Computed values

optB88-vdW//r2SCAN+rVV10 run on 0.50 ML O/W(110) in the (2×1) phase (3-fold hollow sites), reaction [C4H9S]* + Ru(EtCp)2 → EtCp* + [C4H9S]Ru(EtCp) (Ru(EtCp)2 = bis(ethylcyclopentadienyl)ruthenium) at a full inhibitor layer of butanethiol (bound by BuSH → C4H9S* + ½ H2; 5.3 per nm²), 1.70 nm² surface unit cell (remark: not checked against measurements; an inhibitor lifts off the surface, over an unknown barrier; from a constrained structure, not a true saddle) finished: transition-state level, with the zero of energy at the separated reactants = 5.29 eV, Ea from the adsorbed state = 6.10 eV